DFT results

In3GaAlAs5 (R3m), (11-20) surface, 6.3 Å film by TPSS (remark: doubtful: it includes the strain energy of another functional's geometry) → specific surface energy 0.51 J/m^2
YLuO3 (11-20) surface (No. 194), 3.6 Å film by AM05 (remark: doubtful: it includes the strain energy of another functional's geometry) → specific surface energy 1.05 J/m^2
wurtzite magnesium telluride (11-20) surface, 6.8 Å film by MACE-MPA-0 (machine-learned potential) → specific surface energy 0.30 J/m^2
WC-type tungsten mononitride (11-20) surface, 11.5 Å film by PBE → specific surface energy 1.66 J/m^2
gold (111) surface, 4.7 Å film by PW91 (remark: doubtful: it includes the strain energy of another functional's geometry) → specific surface energy 0.64 J/m^2; vs observed: Au (fcc, Fm-3m): mean surface energy 1.4 J/m²
zinc monoxide (10-10) surface, 11.4 Å film by r2SCAN → specific surface energy 1.11 J/m^2
w-boron nitride (10-10) surface, 4.4 Å film by r2SCAN → specific surface energy -0.27 J/m^2
GaAlO3 (11-20) surface (No. 160), 7.7 Å film by MACE-MPA-0 (machine-learned potential) → specific surface energy 1.27 J/m^2
lithium chloride (11-20) surface (No. 186), 7.9 Å film by vdW-DF-cx → specific surface energy 0.35 J/m^2
Pd2Cu3 (10-11) surface (No. 166), 4.7 Å film by EAM (force field) → specific surface energy 1.70 J/m^2
α-cobalt metal (10-10) surface, 6.5 Å film by SevenNet-l3i5 (machine-learned potential) → specific surface energy 2.22 J/m^2; vs observed: Co (β (HCP), P63/mmc): mean surface energy 2.1 J/m²
rock salt zirconium(IV) carbide (001) surface (No. 225), 14.1 Å film by PBEsol (remark: doubtful: it includes the strain energy of another functional's geometry) → specific surface energy 1.83 J/m^2; vs observed: ZrC (Fm-3m): mean surface energy 0.9 J/m²
B20 NiSi (P213), (001) surface, 4.5 Å film by PBE → specific surface energy 0.94 J/m^2
W2MoSi6 (001) surface (No. 21), 6.6 Å film by LDA (remark: doubtful: it includes the strain energy of another functional's geometry) → specific surface energy 2.51 J/m^2
FeNiSi2 (010) surface (No. 31), 15.9 Å film by LDA (remark: doubtful: it includes the strain energy of another functional's geometry) → specific surface energy 3.44 J/m^2
SrCu2Sb2 (P4/nmm), (100) surface, 9.1 Å film by PBEsol → specific surface energy 0.69 J/m^2
Al2CS (11-20) surface (No. 156), 6.9 Å film by PBE (remark: doubtful: it includes the strain energy of another functional's geometry) → specific surface energy 1.09 J/m^2
ZrPtGe2 (100) surface (No. 31), 4.1 Å film by PET-OMat-S (machine-learned potential) → specific surface energy 1.07 J/m^2
L12 TaCo3 (111) surface (No. 221), 10.4 Å film by PET-OMat-S (machine-learned potential) → specific surface energy 2.41 J/m^2
CuTe2Br (010) surface (No. 14), 7.2 Å film by BLYP+D3(BJ) (remark: doubtful: it includes the strain energy of another functional's geometry) → specific surface energy 0.56 J/m^2
β-TaNO (P21/c), (001) surface, 7.6 Å film by LDA → specific surface energy 2.14 J/m^2
BaSrBi (010) surface (No. 44), 10.4 Å film by r2SCAN (remark: doubtful: it includes the strain energy of another functional's geometry) → specific surface energy 0.43 J/m^2
VN (P63mc), (11-20) surface, 7.4 Å film by PBEsol → specific surface energy 1.73 J/m^2
KCdSb (100) surface (No. 129), 4.8 Å film by RPBE → specific surface energy 0.29 J/m^2
KInS2 (11-20) surface (No. 166), 3.9 Å film by PBE → specific surface energy 0.12 J/m^2
BiCuSeO (100) surface (No. 129), 9.7 Å film by LDA (remark: doubtful: it includes the strain energy of another functional's geometry) → specific surface energy 0.66 J/m^2
MoCrC2 (10-10) surface (No. 164), 7.3 Å film by PBEsol (remark: doubtful) → specific surface energy 2.47 J/m^2
Al2B3As5 (R3m), (11-20) surface, 5.4 Å film by PBEsol → specific surface energy 0.78 J/m^2
LaPdRuSn2 (100) surface (No. 119), 6.7 Å film by PBE → specific surface energy 1.03 J/m^2
thallium antimony ditelluride (11-20) surface (No. 166), 4.5 Å film by PBE → specific surface energy 0.14 J/m^2
Nb6AsP5 (010) surface (No. 44), 10.1 Å film by r2SCAN (remark: doubtful: it includes the strain energy of another functional's geometry) → specific surface energy 2.89 J/m^2
Al4P2AsSb (Cm), (010) surface, 8.1 Å film by PBE+D3(BJ) (remark: doubtful: it includes the strain energy of another functional's geometry) → specific surface energy 0.92 J/m^2